Computed values

1. product complex of the gas-phase ligand exchange Cu(dmap)2 + SiH(CH3)3 → CuH(dmap) + Si(CH3)3(OCH(CH2N(CH3)2)(CH3)), doublet; dmap: 1-dimethylamino-2-propoxide: ωB97X-D3(BJ) Cu–N distance (bond broken in the reaction) 2.15 Å, MBO of the Cu–N bond that breaks in the reaction 0.32, Si–H distance (bond broken in the reaction) 3.57 Å, MBO of the Si–H bond that breaks in the reaction 0.00, Cu–H distance (bond formed in the reaction) 1.56 Å, Mayer bond order (MBO) of the Cu–H bond created during the reaction 0.99
2. gas-phase protolysis Cu(iPr-amd) + H2O2 → Cu(OOH) + HiPr-amd, HiPr-amd: N,N'-diisopropylacetamidine, iPr-amd: N,N'-diisopropylacetamidinate: ωB97X-D3(BJ) length of the reacting Cu–N bond in the first reactant 2.02 Å, Mayer bond order in reactant 1 of the Cu–N bond involved in the reaction 0.97, Hirshfeld atomic charge on copper in reactant 1 0.36 e, reacting H-O bond distance in reactant 2 0.97 Å, Mayer bond order of the reacting H-O bond in the second reactant 0.98
3. AlRu [No. 221], interstitial N paired with Cu substituting for Ru, CsCl structure, 108-atom host supercell: DFT (r2SCAN) Cu–N separation in the most stable configuration found 4.69 Å